Simulation summary

r2SCAN run on SnSi4O9 (C2), at 4.5 GPa finished: volume = 10.8 Å³/atom
PBEsol run on SnPbGe6Se6Te2 (Pm) finished: lattice constant a = 7.045 Å, lattice constant b = 4.053 Å, lattice constant c = 13.79 Å, density = 6.389 g/cm³, mean distance to the nearest neighbour = 2.764 Å, β of the conventional cell = 100.2 °